First-principles data

* hexagonal TaN in P-62m, neutral V$_{\mathrm{Ta}}$ center (3-fold site), supercell size: 36 atoms, chemical potential limit: Ta-rich: MACE-MPA-0 (machine-learned potential) energy of formation 1.5 eV
* monoclinic ordered Sc$_{0.5}$Ga$_{0.125}$Al$_{0.375}$N in Pm, neutral V$_{\mathrm{Al}}$ center (site 1 of 3), 32-atom supercell, elemental reference states: r²SCAN (remark: doubtful: it includes the strain energy of another functional's geometry) energy of formation 7.6 eV
* monoclinic NbTe$_2$, neutral V$_{\mathrm{Te}}$ center (site 2 of 3), supercell size: 27 atoms, chemical potential limit: Nb-rich: GGA-PBE (remark: doubtful: it includes the strain energy of another functional's geometry) energy of formation 1.3 eV
* orthorhombic AlB$_2$N$_2$P in Imm2, neutral V$_{\mathrm{N}}$ center (next to 4 B), 30-atom supercell, elemental reference states: revTPSS (remark: doubtful: it includes the strain energy of another functional's geometry) energy of formation 3.9 eV
* hexagonal La$_2$O$_2$S, neutral V$_{\mathrm{O}}$ center, 30-atom supercell, elemental reference states: MACE-MPA-0 (machine-learned potential) energy of formation 6.3 eV
* BaSr2Ti3O9 in P-3m1, neutral O vacancy (site 2 of 2), 30-atom cell, from the pure elements: MACE-MPA-0 (machine-learned potential) energy of formation 4.9 eV
* trigonal Al$_2$Cu in P-3m1, neutral O$_{\mathrm{i}}$ center, supercell size: 27 atoms, chemical potential limit: Al-rich: LDA (remark: doubtful: it includes the strain energy of another functional's geometry) energy of formation -4.0 eV
* vacancy-ordered double perovskite Cs$_2$SnI$_6$, neutral V$_{\mathrm{Cs}}$ center, 36-atom supercell, elemental reference states: GGA-PBEsol (remark: doubtful: it includes the strain energy of another functional's geometry) energy of formation 4.7 eV
* rhombohedral SnSi$_6$Ge$_7$ in R3, neutral V$_{\mathrm{Si}}$ center (site 1 of 2), 28-atom supercell, elemental reference states: AM05 (remark: doubtful: it includes the strain energy of another functional's geometry) energy of formation 2.7 eV
* trigonal Si$_3$C in P3m1, neutral C$_{\mathrm{Si}}$ center (site 3 of 9), supercell size: 36 atoms, chemical potential limit: C-rich: r²SCAN energy of formation -0.6 eV
* triclinic InAl$_2$Sb$_3$ in P1, neutral V$_{\mathrm{In}}$ center (site 1 of 2), 24-atom supercell, elemental reference states: LDA (remark: doubtful: it includes the strain energy of another functional's geometry) energy of formation 2.6 eV
* cubic Fe in Fm-3m, neutral H$_{\mathrm{i}}$ center, 27-atom supercell, elemental reference states: SevenNet-0 (machine-learned potential) energy of formation 0.5 eV
* tetragonal ZrTi$_2$N$_3$ in I4/mmm, neutral V$_{\mathrm{Ti}}$ center, 30-atom supercell, elemental reference states: r2SCAN+D3(BJ) energy of formation 2.7 eV
* monoclinic SiO$_2$ in C2, neutral V$_{\mathrm{O}}$ center (site 1 of 5), supercell size: 24 atoms, chemical potential limit: O-rich: GGA-PBE (remark: doubtful: it includes the strain energy of another functional's geometry) energy of formation 5.2 eV
* K2TaNbO6 in P4/mmm, neutral O interstitial, 30-atom cell, from the pure elements: GGA-PBEsol energy of formation 4.6 eV
* tetragonal ZnSb$_2$O$_4$ in P4$_2$/mbc, neutral V$_{\mathrm{O}}$ center (next to 2 Sb and 1 Zn), 28-atom supercell, elemental reference states: revPBE (remark: doubtful: it includes the strain energy of another functional's geometry) energy of formation 2.6 eV
* trigonal ordered Ge$_{0.75}$Si$_{0.25}$ in P3m1, neutral V$_{\mathrm{Si}}$ center (site 1 of 3), supercell size: 36 atoms, chemical potential limit: Si-rich: GGA-PBE (remark: doubtful) energy of formation 2.3 eV
* Cd3SeTe2 in P3m1, neutral Cd vacancy (next to 4 Te), 24-atom cell, from the pure elements: BLYP (remark: doubtful: it includes the strain energy of another functional's geometry) energy of formation 1.9 eV
* Li4Mg2PbSn in R-3m, neutral Sn vacancy, 32-atom cell, from the pure elements: MS2 (remark: doubtful: it includes the strain energy of another functional's geometry) energy of formation 2.1 eV
* orthorhombic ordered W$_{0.75}$Mo$_{0.25}$Si$_2$ in Cmmm, neutral V$_{\mathrm{W}}$ center (site 1 of 2), 36-atom supercell, elemental reference states: PET-MAD-S 1.6 (machine-learned potential) energy of formation 3.7 eV
* orthorhombic ordered Ga$_{0.125}$Al$_{0.875}$ in Cmmm, neutral Ga$_{\mathrm{Al}}$ center (next to 12 Al), supercell size: 32 atoms, chemical potential limit: Ga-rich: GGA-PBEsol energy of formation 0.1 eV
* rock-salt InN, neutral N$_{\mathrm{i}}$ center, supercell size: 32 atoms, chemical potential limit: N-rich: GGA-PBE (remark: doubtful: it includes the strain energy of another functional's geometry) energy of formation 3.4 eV
* MgCd2ZnS4 in Pm, neutral Cd-on-Zn antisite, 32-atom cell, from the pure elements: PBEsol+D3 (remark: doubtful: it includes the strain energy of another functional's geometry) energy of formation 0.1 eV
* tetragonal ordered Hf$_{0.5}$Zr$_{0.5}$SiO$_4$ in I-4m2, neutral Hf$_{\mathrm{Si}}$ center (site 1 of 2), 36-atom supercell, elemental reference states: PET-OMat-S (machine-learned potential) energy of formation 1.0 eV